Ca2P2Se6 (P21/c, No. 14) by a search for surface states (r2SCAN+rVV10) (remark: may differ on a face or cut of like energy) -> surface band gap (semilocal DFT) 2.54 eV
CuHgInTe3 (Cc) by a search for surface states (r2SCAN+rVV10, from the crystal's gap and with no slab) (remark: with no slab calculated) -> surface band gap (semilocal DFT) 0.00 eV
ZnIn2SnP4 (zinc indium tin phosphide) (I-42m, No. 121) by a search for surface states (r2SCAN) (remark: may differ on a face or cut of like energy) -> surface band gap (semilocal DFT) 0.89 eV
Ca3MoN4 (Pmn21) by a search for surface states (r2SCAN) (remark: may differ on a face or cut of like energy) -> surface band gap (semilocal DFT) 1.90 eV
MgSiAsP (I212121) by a search for surface states (r2SCAN) (remark: may differ on a face or cut of like energy) -> surface band gap (semilocal DFT) 1.15 eV
AlSb (aluminum antimonide) by a search for surface states (r2SCAN+rVV10) -> surface band gap (semilocal DFT) 0.89 eV
GaZnPS (R3m, No. 160) by a search for surface states (r2SCAN+rVV10) -> surface band gap (semilocal DFT) 2.04 eV
Tm2TeS2 (Immm, No. 71) by a search for surface states (r2SCAN+rVV10) (remark: may differ on a face or cut of like energy; 4f levels left out) -> surface band gap (semilocal DFT) 2.05 eV
AgCdInS3 (silver cadmium indium sulfide) (Cm, No. 8) by a search for surface states (r2SCAN+rVV10) -> surface band gap (semilocal DFT) 0.56 eV
CaGeN (P4/nmm, No. 129) by a search for surface states (r2SCAN, from the crystal's gap and with no slab) (remark: with no slab calculated) -> surface band gap (semilocal DFT) 0.00 eV
Cd2ZnTe3 (cadmium zinc telluride) (Cc, No. 9) by a search for surface states (r2SCAN) (remark: may differ on a face or cut of like energy) -> surface band gap (semilocal DFT) 1.28 eV
Mg4Mo2O9 (magnesium molybdenum oxide) (P-3c1, No. 165) by a search for surface states (r2SCAN) (remark: the crystal distorts in a learned potential) -> surface band gap (semilocal DFT) 0.46 eV
CaTi2O5 (calcium titanium oxide) (Pmmn, No. 59) by a search for surface states (r2SCAN) (remark: may differ on a face or cut of like energy) -> surface band gap (semilocal DFT) 3.21 eV
BaNb2O6 (Pbam) by a search for surface states (r2SCAN) (remark: may differ on a face or cut of like energy) -> surface band gap (semilocal DFT) 2.97 eV
CdAs2 (cadmium arsenide) (I4122, No. 98) by a search for surface states (r2SCAN) (remark: may differ on a face or cut of like energy) -> surface band gap (semilocal DFT) 0.61 eV
SnCdAg2Te3S (P1, No. 1) by a search for surface states (r2SCAN+rVV10) (remark: a learned potential puts a cut that couldn't be used 0.09 J/m² lower; a narrow gap among heavy atoms, without spin-orbit coupling) -> surface band gap (semilocal DFT) 0.29 eV
MgHgZn2S4 (I-42m) by a search for surface states (r2SCAN+rVV10) (remark: may differ on a face or cut of like energy) -> surface band gap (semilocal DFT) 1.89 eV
ordered CuGa0.5Al0.5S2 (I-4, No. 82) by a search for surface states (r2SCAN) (remark: may differ on a face or cut of like energy) -> surface band gap (semilocal DFT) 1.68 eV
Zn3MoN4 (zinc molybdenum nitride) (Pmn21, No. 31) by a search for surface states (r2SCAN) (remark: may differ on a face or cut of like energy) -> surface band gap (semilocal DFT) 2.32 eV
RhBO3 (R-3c, No. 167) by a search for surface states (r2SCAN) -> surface band gap (semilocal DFT) 0.90 eV
Ga4SnSb2Te (I-42m) by a search for surface states (r2SCAN+rVV10) (remark: may differ on a face or cut of like energy; a narrow gap among heavy atoms, without spin-orbit coupling) -> surface band gap (semilocal DFT) 0.44 eV